CsLaS2 [R-3m, no. 166] by DFT (PBEsol) -> volume 31.5 Å³/atom